Computed values

Calculations on In1 O4 Sr1 V1 in #107 (7.5 GPa) with WC yield a spin polarisation near the Fermi level of 26.70 % and a maximum local spin moment of 0.890 μ_B.
With DFT (PBE), we obtain for BaPbRu2O6 in P4/mmm a spin polarisation near the Fermi level of -0.86 %.